First-principles data

Cu2CdSiTe4(001) [I-42m] on a SnO(001) [P4/nmm] substrate was studied in r2SCAN+rVV10, where its work of separation equals 0.359 J/m², its shortest distance across equals 2.57 Å and its interface dipole equals 0.627 eV.
Within r2SCAN+rVV10, Mg2Sn(110) [Fm-3m] on a CuInSe2(110) [I-42d] substrate is found to have a work of separation of 0.874 J/m², a shortest distance across of 2.58 Å and an interface dipole of -0.899 eV.
Bi2TeO6(010) [Cmce] on a Si(100) [Fd-3m] substrate was studied in r2SCAN+rVV10, where its work of separation equals 3.82 J/m², its shortest distance across equals 1.63 Å and its interface dipole equals 1.17 eV.
Within r2SCAN+rVV10, VS4(010) [C2/c] on a MgO(100) [Fm-3m] substrate is found to have a work of separation of 0.300 J/m², a shortest distance across of 2.68 Å and an interface dipole of 0.119 eV.